Crystal & System & Theory & Remark & Result \\
\hline
(Al, Ce)-codoped HfO2 in the antipolar Pbca structure (6.25% and 3.12% cation substitution, respectively, with compensating vacancies at 1.56% of O sites) & relaxed lattice parameters and positions (zero stress), one Hf29Al2CeO63 SQS, no configurational averaging & r2SCAN+rVV10 & - & effective coordination number of Al 5.7; mean bond length of Al 1.976 Å; effective coordination number of Hf 6.7; mean bond length of Hf 2.126 Å; effective coordination number of Ce 6.2; mean bond length of Ce 2.263 Å \\
wurtzite Al0.75Sc0.25N doped with Hf (12.5% of cation sites), charge-compensated by cation vacancies (4.17% of cation sites) & relaxed lattice parameters and positions (zero stress), one Al28Sc12Hf6N48 SQS, no configurational averaging & r2SCAN+rVV10 & - & effective coordination number of Al 4.0; mean bond length of Al 1.905 Å; effective coordination number of Hf 4.4; mean bond length of Hf 2.087 Å; effective coordination number of Sc 4.1; mean bond length of Sc 2.096 Å \\
wurtzite Al0.75Sc0.25N with Si on 6.25% of the cation sites and compensating vacancies on 2.08% of the cation sites & (0001) film at 0% biaxial strain, one quasi-random Al32Sc12Si3N48 cell & r2SCAN+rVV10 & - & effective coordination number of Al 3.9; mean bond length of Al 1.897 Å; effective coordination number of Sc 4.0; mean bond length of Sc 2.076 Å; effective coordination number of Si 3.8; mean bond length of Si 1.772 Å \\
B-doped layered hexagonal Al0.67Sc0.33N (8.33% of cation sites, layers held flat) & epitaxial constraint: wurtzite-phase (0001), biaxial strain 0%, single quasirandom configuration, Al28Sc16B4N48 & r2SCAN+rVV10 & - & effective coordination number of Al 3.5; mean bond length of Al 1.870 Å; effective coordination number of Sc 4.3; mean bond length of Sc 2.067 Å; effective coordination number of B 2.9; mean bond length of B 1.512 Å \\
wurtzite-structure AlN containing 8.33 at.% calcium and 8.33 at.% silicon relative to total cations & relaxed lattice parameters and positions (zero stress), one Al40Ca4Si4N48 SQS, no configurational averaging & r2SCAN+rVV10 & - & effective coordination number of Al 3.9; mean bond length of Al 1.892 Å; effective coordination number of Ca 4.0; mean bond length of Ca 2.220 Å; effective coordination number of Si 3.9; mean bond length of Si 1.786 Å \\
wurtzite AlN doped with 4.17% Dy on the cation sites & relaxed lattice parameters and positions (zero stress), one Al46Dy2N48 SQS, no configurational averaging & r2SCAN+rVV10 & - & effective coordination number of Al 4.0; mean bond length of Al 1.894 Å; effective coordination number of Dy 4.0; mean bond length of Dy 2.183 Å; effective coordination number of N 3.9; mean bond length of N 1.897 Å \\
zinc blende AlN with compensating vacancies on 4.17% of the cation sites and compensating vacancies on 4.17% of the N sites & stress-free, Al46N46 cell & r2SCAN+rVV10 & - & effective coordination number of Al 3.8; mean bond length of Al 1.881 Å; effective coordination number of N 3.9; mean bond length of N 1.881 Å \\
wurtzite AlN doped with 16.7% Lu on the cation sites & (0001) film, 0% epitaxial strain, one Al40Lu8N48 SQS supercell & r2SCAN+rVV10 & - & effective coordination number of Al 4.0; mean bond length of Al 1.904 Å; effective coordination number of Lu 4.0; mean bond length of Lu 2.150 Å; effective coordination number of N 3.8; mean bond length of N 1.922 Å \\
wurtzite AlN doped with 16.7% Er on the cation sites & relaxed lattice parameters and positions (zero stress), one Al40Er8N48 SQS, no configurational averaging & r2SCAN+rVV10 & - & effective coordination number of Al 4.0; mean bond length of Al 1.906 Å; effective coordination number of Er 4.0; mean bond length of Er 2.189 Å; effective coordination number of N 3.7; mean bond length of N 1.923 Å \\
rock salt AlN with Ca on 25% of the cation sites and Ta on 12.5% of the cation sites & stress-free, one quasi-random Al30Ca12Ta6N48 cell & r2SCAN+rVV10 & - & effective coordination number of Al 4.6; mean bond length of Al 1.986 Å; effective coordination number of Ta 5.1; mean bond length of Ta 2.063 Å; effective coordination number of Ca 5.5; mean bond length of Ca 2.378 Å \\
wurtzite-structure AlN containing 16.7 at.% zinc and 16.7 at.% titanium relative to total cations & (0001) film, +3% epitaxial strain, one Al32Zn8Ti8N48 SQS supercell & r2SCAN+rVV10 & - & effective coordination number of Al 3.9; mean bond length of Al 1.914 Å; effective coordination number of Zn 3.9; mean bond length of Zn 2.052 Å; effective coordination number of Ti 3.9; mean bond length of Ti 1.941 Å \\
layered hexagonal (held flat) Al0.75Sc0.25N with Mg on 6.25% of the cation sites and compensating vacancies on 2.08% of the N sites & stress-free, one quasi-random Al33Sc12Mg3N47 cell & r2SCAN+rVV10 & - & effective coordination number of Al 4.5; mean bond length of Al 1.966 Å; effective coordination number of Sc 4.7; mean bond length of Sc 2.103 Å; effective coordination number of Mg 4.2; mean bond length of Mg 2.050 Å \\
Al,Ga-codoped t-Hf0.5Zr0.5O2 (P42/nmc) with 6.25% Al and 6.25% Ga on the cation sublattice and 3.12% of O sites vacant for charge compensation & relaxed lattice parameters and positions (zero stress), one Hf14Zr14Al2Ga2O62 SQS, no configurational averaging & r2SCAN+rVV10 & the tetragonal cell is distorted, and is tetragonal only on average & effective coordination number of Al 4.5; mean bond length of Al 1.842 Å; effective coordination number of Hf 6.4; mean bond length of Hf 2.121 Å; effective coordination number of Zr 6.6; mean bond length of Zr 2.146 Å \\
P42/nmc-phase Hf0.5Zr0.5O2 whose cation sites are 12.5% Al and whose O sites are 3.12% vacant, the vacancies compensating the dopant & Hf14Zr14Al4O62 SQS supercell, one configuration, matched to the polar phase's (001) plane at +2% biaxial strain, own lowest-energy orientation & r2SCAN+rVV10 & the tetragonal cell is distorted, and is tetragonal only on average & effective coordination number of Al 4.2; mean bond length of Al 1.823 Å; effective coordination number of Hf 6.1; mean bond length of Hf 2.120 Å; effective coordination number of Zr 6.4; mean bond length of Zr 2.152 Å \\
Zn/W co-doped zinc-blende AlN (25% Zn and 8.33% W, as fractions of cation sites) & relaxed lattice parameters and positions (zero stress), one Al32Zn12W4N48 SQS, no configurational averaging & r2SCAN+rVV10 & - & effective coordination number of Al 3.9; mean bond length of Al 1.889 Å; effective coordination number of Zn 3.7; mean bond length of Zn 2.008 Å; effective coordination number of W 4.0; mean bond length of W 1.870 Å \\
Lu-doped layered hexagonal AlN (8.33% of cation sites, layers held flat) & relaxed lattice parameters and positions (zero stress), one Al44Lu4N48 SQS, no configurational averaging & r2SCAN+rVV10 & - & effective coordination number of Al 4.6; mean bond length of Al 1.954 Å; effective coordination number of Lu 4.9; mean bond length of Lu 2.160 Å; effective coordination number of N 4.5; mean bond length of N 1.964 Å \\
Al-doped polar orthorhombic ZrO2 (Pca2₁) with Al on 6.25% of cation sites and charge-compensating vacancies on 1.56% of O sites & (001) film, +1% epitaxial strain, one Zr30Al2O63 SQS supercell & r2SCAN+rVV10 & - & effective coordination number of Al 4.9; mean bond length of Al 1.893 Å; effective coordination number of Zr 6.4; mean bond length of Zr 2.141 Å; effective coordination number of O 3.2; mean bond length of O 2.121 Å \\
AlN with dual cation substitution by Mg (25%) and Ta (12.5%) in the layered-hexagonal (h-BN-type) phase, layers held planar & epitaxial constraint: wurtzite-phase (0001), biaxial strain +1%, single quasirandom configuration, Al30Mg12Ta6N48 & r2SCAN+rVV10 & - & effective coordination number of Al 3.8; mean bond length of Al 1.876 Å; effective coordination number of Ta 4.3; mean bond length of Ta 1.963 Å; effective coordination number of Mg 4.2; mean bond length of Mg 2.004 Å \\
wurtzite-structure Al0.75Sc0.25N containing 2.08 at.% calcium and 2.08 at.% silicon relative to total cations & relaxed lattice parameters and positions (zero stress), one Al34Sc12SiCaN48 SQS, no configurational averaging & r2SCAN+rVV10 & - & effective coordination number of Al 4.0; mean bond length of Al 1.902 Å; effective coordination number of Sc 4.0; mean bond length of Sc 2.073 Å; effective coordination number of Ca 4.0; mean bond length of Ca 2.239 Å \\
layered hexagonal (held flat) AlN with La on 8.33% of the cation sites, with the dopants filling adjacent basal planes in turn & stress-free, Al44La4N48 cell & r2SCAN+rVV10 & - & effective coordination number of Al 4.2; mean bond length of Al 1.949 Å; effective coordination number of La 4.7; mean bond length of La 2.273 Å; effective coordination number of N 4.0; mean bond length of N 1.949 Å \\
anatase-phase TiO2 with 1 Al substituted for Ti and 1 H inserted interstitially in a cell of 8 formula units & most stable arrangement identified, P1 cell fully relaxed at 0 GPa & r2SCAN+rVV10 & not checked against measurements & effective coordination number of Al 6; largest displacement of Al from its ideal site 0.03 Å; largest displacement of O from its ideal site 0.36 Å; mean bond length of H 0.976 Å; shortest bond of H 0.976 Å; effective coordination number of H 1 \\
Al,Sc-codoped polar orthorhombic (Pca2_1) Hf0.5Zr0.5O2 with Al on 3.12% and Sc on 3.12% of the cation sites and compensating vacancies on 1.56% of the O sites & relaxed lattice parameters and positions (zero stress), one Hf15Zr15AlScO63 SQS, no configurational averaging & r2SCAN+rVV10 & - & effective coordination number of Al 4.9; mean bond length of Al 1.881 Å; effective coordination number of Hf 6.7; mean bond length of Hf 2.125 Å; effective coordination number of Zr 6.6; mean bond length of Zr 2.139 Å \\
wurtzite-structure AlN containing 8.33 at.% calcium and 8.33 at.% silicon relative to total cations & (0001) film, +1% epitaxial strain, one Al40Ca4Si4N48 SQS supercell & r2SCAN+rVV10 & - & effective coordination number of Al 3.9; mean bond length of Al 1.900 Å; effective coordination number of Ca 4.0; mean bond length of Ca 2.231 Å; effective coordination number of Si 3.9; mean bond length of Si 1.792 Å \\
wurtzite Al0.75Sc0.25N doped with 16.7% La on the cation sites & (0001) film, +2% epitaxial strain, one Al28Sc12La8N48 SQS supercell & r2SCAN+rVV10 & - & effective coordination number of Al 3.9; mean bond length of Al 1.934 Å; effective coordination number of La 4.1; mean bond length of La 2.362 Å; effective coordination number of Sc 4.0; mean bond length of Sc 2.122 Å \\